DFT results

Compound & Method & Shear modulus [GPa] & Young's modulus [GPa] \\
\hline
cubic perovskite O$_3$SiSr & r2SCAN meta-GGA & 164 & 397 \\